formula & symmetry & functional & calculated density [g/cc] \\
\hline
Ti3Pd & Pm-3n & r²SCAN & 6.43 \\